First-principles data

cubic lead hafnium oxide, under 3 GPa pressure by DFT (LDA) -> electron effective mass m* 0.26 mₑ
Sr2ZrPbO6 (P4/mmm) by DFT (LDA) -> electron effective mass m* 0.22 mₑ
ZrSiC<sub>2</sub> (P6<sub>3</sub>mc, No. 186) by DFT-PBEsol -> electron effective mass m* 0.21 mₑ
ordered Sn<sub>0.25</sub>Ge<sub>0.75</sub>O<sub>2</sub> (Cmmm, No. 65) by revPBE+D3(BJ) -> electron effective mass m* 0.20 mₑ
YbMnO<sub>2</sub> (R-3m, No. 166) by DFT-PBE (remark: not the ground state) -> electron effective mass m* 0.65 mₑ
CdAl<sub>4</sub>O<sub>7</sub> (C2/c, No. 15), +2.4% strain along the [100] axis, no transverse cell relaxation by DFT-PBEsol -> electron effective mass m* 0.39 mₑ
ordered Li<sub>3</sub>OCl<sub>0.5</sub>Br<sub>0.5</sub> (P4/mmm, No. 123), (001) biaxial strain, ε = +1% by DFT-r2SCAN -> electron effective mass m* 0.44 mₑ
MnHfO<sub>3</sub> (R3c, No. 161), (0001) biaxial strain, ε = +1.5% by DFT-PBE -> electron effective mass m* 0.82 mₑ
K<sub>3</sub>GaP<sub>2</sub> (C2/c, No. 15) by DFT-PBE -> electron effective mass m* 0.34 mₑ
CaSnCl<sub>4</sub> (P4/nmm, No. 129), under 2 GPa pressure by GLLB-SC (remark: doubtful) -> electron effective mass m* 0.77 mₑ
ordered As<sub>2</sub>Se<sub>1.5</sub>S<sub>1.5</sub>, two-dimensional structure, +2% uniaxial strain along the shortest lattice vector by DFT-PBE -> electron effective mass m* 0.92 mₑ
CsInS<sub>2</sub> (I-42d, No. 122) by DFT (LDA) -> electron effective mass m* 0.33 mₑ
CdSn<sub>2</sub>O<sub>5</sub> (Cmcm, No. 63), in the ZnSn<sub>2</sub>O<sub>5</sub> lattice by DFT-PBEsol -> electron effective mass m* 0.20 mₑ
NaLaZr<sub>2</sub>O<sub>6</sub> (P4/mmm, No. 123) by DFT-r2SCAN (remark: doubtful) -> electron effective mass m* 0.62 mₑ
KCaCO<sub>3</sub>F (P-6m2, No. 187) by DFT-PBEsol -> electron effective mass m* 0.60 mₑ
WMo3O12 (Pm), -1.5% biaxial strain in the (001) plane by rev-vdW-DF2 -> electron effective mass m* 0.72 mₑ
GaAlO<sub>3</sub> (R3m, No. 160), (0001) biaxial strain, ε = -1% by PBE+D4 -> electron effective mass m* 0.33 mₑ
Ba<sub>3</sub>In<sub>2</sub>O<sub>6</sub> (I4/mmm, No. 139), (100) biaxial strain, ε = -2.4% by DFT-PBEsol -> electron effective mass m* 0.32 mₑ
Mg<sub>3</sub>SSe<sub>2</sub> (P-6m2, No. 187) by DFT-PBE -> electron effective mass m* 0.43 mₑ
Li2TaNbO6 (C2), +1% uniaxial strain along [010] by DFT-PBE (remark: doubtful) -> electron effective mass m* 3.76 mₑ
Ge3Si3N8 (P31c), +1% biaxial strain in the (0001) plane by DFT-r2SCAN -> electron effective mass m* 0.36 mₑ
ScInAlN3 (P3m1) by AM05 -> electron effective mass m* 0.51 mₑ
ordered ZnTe<sub>0.75</sub>S<sub>0.25</sub> (Cm, No. 8) by r2SCAN+rVV10 -> electron effective mass m* 0.17 mₑ
Hf<sub>3</sub>N<sub>2</sub>O<sub>3</sub> (Cmcm, No. 63), under 4 GPa pressure by DFT-PBE -> electron effective mass m* 0.90 mₑ
Zr<sub>5</sub>SiN<sub>8</sub> (F-43m, No. 216) by DFT-PBE -> electron effective mass m* 0.27 mₑ
stannic fluoride (I4/mmm, No. 139), under 2 GPa pressure by optB88-vdW -> electron effective mass m* 0.53 mₑ
ordered W<sub>0.75</sub>Mo<sub>0.25</sub>Se<sub>2</sub> (Pmm2, No. 25), (010) biaxial strain, ε = -1.5% by optB88-vdW (remark: doubtful) -> electron effective mass m* 0.76 mₑ
ordered Cd<sub>0.75</sub>Zn<sub>0.25</sub>S<sub>0.75</sub>Se<sub>0.25</sub> (Pm, No. 6) by DFT-PBEsol -> electron effective mass m* 0.11 mₑ
ordered InGa<sub>0.5</sub>Al<sub>0.5</sub>O<sub>3</sub> (R3, No. 146), under 2 GPa pressure by DFT-PBEsol -> electron effective mass m* 0.23 mₑ
silicon(IV) oxide (P6<sub>4</sub>22, No. 181), (0001) biaxial strain, ε = -2.4% by DFT-r2SCAN -> electron effective mass m* 0.53 mₑ [experimental value: SiO2 (amorphous): electron mass 0.5 m_e (film, tunnelling effective mass, thermally grown thin oxide, Fowler-Nordheim tunnelling)]
NaAlTe<sub>2</sub> (I4/mcm, No. 140) by GLLB-SC -> electron effective mass m* 0.32 mₑ
Be<sub>2</sub>ZnF<sub>6</sub> (C222, No. 21) by DFT-PBEsol -> electron effective mass m* 0.79 mₑ